Computed values

Q: What does DD-r²SCAN give for Zn on Zr's site in monoclinic ZrO2 [P21/c] (net spin 0 μB at charge 0 and 1 μB at charge -1) (remark: one charge is never the lowest (negative U))?
A: The mass-weighted lattice relaxation ΔQ between the 0 and -1 charge states is 4.31 amu^½ Å and the maximum atomic displacement between charge states 0 and -1 is 0.76 angstrom.

Task: estimate the PBEsol ΔSCF on r²SCAN geometries result for the carbon-tin pair (C$_{\mathrm{As}}$–Sn$_{\mathrm{Ga}}$) in zinc-blende GaAs (charge 0, atom: As with 3 Ga at 2.46 to 2.48 Å and 1 Sn at 2.64 Å, 2.6 Å from the defect) (remark: such values missed their lab check; one k-point can split like atoms by about 0.3 eV).
Answer: As 3d XPS chemical shift relative to the defect-free host 0.16 eV

Task: estimate the HSE06 on r²SCAN geometries result for an O atom (bonded to 2 Ga; 3.97 Å from the defect) at an O vacancy (charge 0; the missing O was bonded to 3 Ga; nearest metals Ga at 1.5 Å, Ga at 1.6 Å, Ga at 2.8 Å, Ga at 3.1 Å and Ga at 3.7 Å) in amorphous Ga-Zn oxide (Ga:Zn = 5:1) (remark: such values missed their lab check; a learned potential made the glass).
Answer: electric quadrupole coupling constant C_Q of the O-17 nucleus 5.77 MHz

Task: estimate the harmonic transition-state theory on optB88-vdW//rev-vdW-DF2 result for the reaction PtCl2(CO)2* → PtCl2(CO)* + CO* on Si-terminated PtSi(011) (axes b < a < c) precovered with 5.7 I per nm² (slab cell with a surface area of 1.58 nm²) (remark: the same calculation in rev-vdW-DF2 missed its lab check on clean surfaces' barriers; the surface itself rearranges; the layer rearranges into a higher form than its reference, and a lower one may exist; getting through the layer probably has a higher barrier; only an estimate, as no saddle converged; may be too fast, as any rise to the separated fragments isn't counted).
Answer: log10 of the reactive sticking coefficient at 300 °C, neglecting site blocking by the layer -9.8